## TlAgP2S6 [No. 5]
r2SCAN+rVV10 results
formation energy from the elements: -0.28 eV/atom

## MnRhSb [No. 129]
r2SCAN results
remark: the magnetic order is undecided
magnetic moment per atom: 0.00 Bohr magnetons per atom
lab value: MnRhSb (C1_b half-Heusler, F-43m): saturation moment per atom 1.21 μB

## NaCuBe2As2 [No. 164]
HSEsol results
V/N: 15.5 Å³/atom

## Mg2RhH5 [P4/nmm]
r2SCAN results
magnetic moment per atom: 0.00 Bohr magnetons per atom

## Ba3MgON2 [P4/mmm]
HSE06 results
calculated minimum direct band gap: 0.91 eV

## Sr2CrO3Br [P4/nmm]
r2SCAN+U+rVV10 results
V/N: 16.4 Å³/atom

## UTaN3 [No. 62]
r2SCAN results
V/N: 12.3 Å³/atom

## Cs2KOsO6 [No. 42]
r2SCAN results
calculated minimum direct band gap: 1.43 eV